[DFT (PBEsol)] intermetallic ScAgSn in P-62m, lead on the silver site (Pb_Ag), doped with 11.1% lead: density of states within about 0.4 eV of the Fermi level = 0.462 states/eV per atom
[DFT (PBEsol)] HfZr in R-3m, (10-10) surface, 6.3 Å film: surface energy = 1.79 J/m²
[DFT (PBE)] Pd4GeSi in P-6: formation energy = -0.62 eV per atom
[DFT (PBE)] A15 AuZr3, neutral zirconium vacancy (V_Zr), 32-atom simulation cell, Zr-rich chemical potentials (remark: doubtful: it includes the strain energy of another functional's geometry): formation energy = 2.08 eV